DFT results

HSE06 hybrid DFT run on LaNaK2F6 (space group I4/m, #87), +1.5% biaxial strain parallel to (001) finished: calculated minimum vertical band gap = 8.284 eV
HSE06 hybrid DFT run on Al3Ga4Sb4As3 (space group Imm2, #44) finished: calculated minimum vertical band gap = 1.136 eV